Simulation summary

| compound | space group | method | result | experiment |
|---|---|---|---|---|
| BaCrO4 | Pnma | HSE06+D3 | calculated band gap E_g 4.56 eV | band gap 2.6 eV |
| antiferroelectric orthorhombic PbHfO₃ | - | RPBE | shear modulus (isotropic average) 63.9 GPa; isotropic Young's modulus 158 GPa; effective isotropic Poisson ratio 0.234; C11 146 GPa; C12 50.8 GPa; C13 45.0 GPa | - |